Simulation summary

According to DFT (PBEsol), a Co substitutional on Fe (Co(Fe)) in Fe1 Ir1 O4 (I41md) (1 in 4) has an energy of substitution of 0.8 eV.
According to r2SCAN meta-GGA, a Pt substitutional on Au (Pt(Au)) (site 2 of 3) in Au3 Pd4 Y1 (Pmma) (1 in 12) has an energy of substitution of 0.0 eV.
According to DFT (PBEsol), Te substituting for Bi in Rb2KAu3Bi2 (R-3m) (1 in 8) (remark: doubtful) has an energy of substitution of -0.5 eV.
At the DFT (PBEsol) level, Li substituting for Mo (site 1 of 2) in δ-MoN (P63mc) (1 in 16) (remark: doubtful: a reported test of magnetic order or of stability may not show what is said of it) shows an energy of substitution of -0.4 eV.